Calculated properties

- CsScMnBr6 (space group P312): PBEsol formation energy -1.57 eV per atom
- Na2CdSTe (space group P3m1): PBEsol formation energy -0.82 eV per atom
- Ti2CuNiAl10 (space group Pm): SevenNet-0 (machine-learned potential) formation energy -0.11 eV per atom
- Mo2S2SeTe (space group R3m): LDA (remark: doubtful: it includes the strain energy of another functional's geometry) formation energy -0.74 eV per atom